According to r2SCAN, Zr3NiPt2Ga2Al (Amm2) has a volume-normalized absorption cross section of a small nanosphere in water (400–700 nm) of 12 μm²/μm³ and a volume-normalized absorption cross section of a small nanosphere in water (700–1350 nm) of 3.7 μm²/μm³.

At the r2SCAN level, trigonal LaNdCu₂O₄ (No. 164) shows an ab-plane hole mass of 5.9 m_0 and a c-axis hole effective mass of 1.6 m_0.